r2SCAN run on Al₂Ni₃Ca (P6/mmm), Ba_Ca, 1 in 6 finished: average DOS within approximately ±0.4 eV of the Fermi level = 0.426 states/eV per atom